Simulation summary

r2SCAN+rVV10 predicts that Tl₂SmCl₅ (space group Pnma) has a ΔHf of -2.02 eV/atom.
HSE gives AuScTe₂ (space group R3m) a net magnetization of 0.00 μB per atom.
r²SCAN gives cubic Sc2O3 (space group Ia-3) a ρ_calc of 3.85 g/cm3, a ΔE vs. competing phases of -898 meV/atom and an atomisation energy per atom of 7.17 eV/atom. Measurements on Sc2O3 (Ia-3) find a density of 3860 kg/m³ (cubic) and a cohesive energy of 7.07 eV per atom (heats of formation).
r²SCAN predicts that the (100) surface of Nb12SnGe3 (space group Fm-3) has a surface energy σ of 2.14 J m-2.
r²SCAN gives Cs₂Cr₃Hf₄Si₃O₂₄ (space group C2) a ρ_calc of 4.59 g/cm3, a ΔE vs. competing phases of 82 meV/atom and an atomisation energy per atom of 6.11 eV/atom.
r2SCAN+rVV10 gives KAuH₃ (space group I4/mmm) a pressure coefficient of the mean refractive index of 191.00 10⁻³ per GPa, a highest photoelastic stress coefficient of 369.7 per TPa, a maximum acousto-optic figure of merit M2 for longitudinal waves of 5147.03 10⁻¹⁵ s³/kg and a Brillouin figure (n⁷p²/ρv)_max of 41413.9 10⁻⁹ m² s/kg.
HSE06, with r2SCAN's spin-orbit correction predicts that ZnGeSe₃ (space group C222₁) (wavelength: 470, thickness: 500, diameter: 20, bias: 1.2, gap: HSE06, bands: semilocal) has a computed bandgap of the photodiode absorber of 2.26 eV.
r2SCAN+U gives VSbO3 (space group Pnma) a net magnetization of 0.40 μB per atom.
r2SCAN+D4 predicts that PtGa₂V₂Te₇ (space group R3m) has a ρ_calc of 6.66 g/cm3 and a ΔE vs. competing phases of 31 meV/atom.
GGA-PBEsol gives La₃Bi₂Te₃ (space group P4/nmm) a ρ_calc of 7.89 g/cm3, a ΔE vs. competing phases of 3 meV/atom and a DOS at the Fermi level of 0.32 per eV per atom.
anisotropic Eliashberg theory in r2SCAN predicts that Ti₃TaS₆ (space group R3̄) has a Tc within anisotropic Migdal-Eliashberg theory at the r2SCAN level of 7.7 K.
r2SCAN+rVV10 predicts that CuAsTeSe (space group Pnma) has a bulk elastic modulus of 40 GPa.
HSE predicts that RbK₂InAs₂ (space group Pbcm) has a computed Eg^dir of 1.30 eV.
Boltzmann equation in PET-MAD, on a structure that the potential relaxed and DFT didn't gives BaMgNi₂O₆ (space group P3̄1m) (temperature: 300) a relative coherence contribution to the lattice thermal conductivity at room temperature (BTE, machine-learned potential) of 1.43 %, a relative contribution of four-phonon processes to the scattering of heat-carrying modes at room temperature, from the Boltzmann transport equation with a machine-learned potential of 5.9 %, a phonon mean free path at 50% cumulative lattice thermal conductivity at room temperature (BTE, machine-learning potential) of 27.5 nm, a κ_lat (a axis, 300 K, MLIP-BTE) of 24.44 W/(m·K), a κph,b (300 K, MLIP + BTE) of 24.44 W/(m·K) and a lattice thermal conductivity κL in the c direction at room temperature from the phonon BTE with a machine learning interatomic potential of 5.52 W/(m·K).
r²SCAN gives Ta₂Os₃IrZn₂ (space group Pn3̄m) a computed E_gap of 0.00 eV.
r2SCAN+rVV10 gives a (101)-oriented surface of Ba₆SrBi₃F₈ (space group P4mm) (remark: perhaps lowered by a distortion) a surface energy σ of 0.61 J m-2.